Within rev-vdW-DF2, the band of the N-C stretch of CH3 bonded to N (mixed with the N-C stretch of CH2 bonded to C and N; one mode per cell) at the reacting site before the step O-H* + (O)2Hf(NEtMe)2* → (O)3Hf(NEtMe)* + HNEtMe (earlier: Hf(NEtMe)4 binds at O-H and loses NEtMe as HNEtMe, then the grafted group loses NEtMe as HNEtMe to another O-H) on amorphous SiO2 with a surface OH density of 4.1 nm⁻² (computational cell 1.5 nm² in area) (remark: one small patch, and a learned potential made the glass) is found to have a mean bond distance of the stretching bonds of 1.456 Å.
Within r²SCAN+rVV10, the band of the symmetric Ru-C stretch of CH bonded to two C and Ru (mixed with the motion of the slab's own bonds; one mode per cell) at the reacting site after the step Si-H* + Ru(EtCp)(dmpd) → Si-Ru(EtCp)* + Hdmpd (dmpd = 2,4-dimethylpentadienyl) on H-passivated Si(100)-2×1 surface made up of H–Si–Si–H dimers (computational cell 1.2 nm² in area) (remark: the product may have lower forms) is found to have a mean bond distance of the stretching bonds of 2.141 Å and a Cartesian interatomic force constant along the bond of 7.7 eV/Å².
The band of the O-H stretch of hydrogen-bonded OH bonded to three Al (the higher in wavenumber of 2 such; one mode per cell) at the reacting site after the step O-H* + HfCl4 → O-HfCl3* + HCl on hydroxylated α-Al2O3(1-102), with 4.1 terminal OH and 4.1 bridging OH per nm² (1.2 nm² cell) was studied in r²SCAN+rVV10 (remark: the product may have lower forms), where its mean bond distance of the stretching bonds equals 1.018 Å, its Cartesian interatomic force constant along the bond equals 27.2 eV/Å² and its hydrogen-bonded H···O separation equals 1.61 Å.
Within r²SCAN+rVV10, the band of the symmetric N-H stretch of NH2 bonded to two Mo (2 modes per cell) at the reacting site after the step N2H4 → NH2* + NH2* (N2H4 dissociates at its N-N bond) on bare molybdenum (110) substrate (computational cell 1.1 nm² in area) (remark: the product may have lower forms) is found to have a mean bond distance of the stretching bonds of 1.017 Å and a Cartesian interatomic force constant along the bond of 39.4 eV/Å².
The band of the antisymmetric N-H stretch of NH2 bonded to Si (one mode per cell) at the reacting site after the step N-H* + Hf(NMe2)4 → N-Hf(NMe2)3* + HNMe2 on β-Si3N4(10-10) with surface densities of 4.5 nm⁻² for NH2 and 4.5 nm⁻² for NH (computational cell 1.3 nm² in area) was studied in rev-vdW-DF2 (remark: the product may have lower forms), where its mean bond distance of the stretching bonds equals 1.019 Å.
Within DFT (PBEsol), the band of the symmetric Zr-O stretch of OH bonded to In and Zr (one mode per cell) at the reacting site after the step O-ZrCl3* + H2O → O-ZrCl2(OH)* + HCl (earlier: ZrCl4 binds at O-H and loses Cl as HCl) on amorphous InGaZnO4 with a surface OH density of 6.9 nm⁻² (computational cell 1.2 nm² in area) (remark: one small patch, and a learned potential made the glass; other bonds also changed, which the equation doesn't show; the product may have lower forms) is found to have a mean bond distance of the stretching bonds of 2.058 Å.
The band of the Si-Cl stretch of Cl bonded to Hf and Si (mixed with the symmetric Si-Cl stretch of Cl bonded to Si; skeletal bend at Si bonded to three Cl and O; one mode per cell) at the reacting site after the step SiCl4 → SiCl3* + Cl* on adsorbate-free monoclinic HfO2(-111) (computational cell 1.3 nm² in area) was studied in DFT (PBEsol) (remark: the product may have lower forms), where its mean bond distance of the stretching bonds equals 2.087 Å.
Within r²SCAN+rVV10, the band of the symmetric Ru-C stretch of CH3 bonded to two Ru (one mode per cell) at the reacting site after the step AlMe3 → AlMe2* + Me* on bare ruthenium (0001) substrate (computational cell 1.0 nm² in area) (remark: the product may have lower forms) is found to have a mean bond distance of the stretching bonds of 2.205 Å and a Cartesian interatomic force constant along the bond of 4.8 eV/Å².